First-principles data

r2SCAN+rVV10 gives Ba5P5I3 (space group C2/m) a formation energy of -1.51 eV per atom.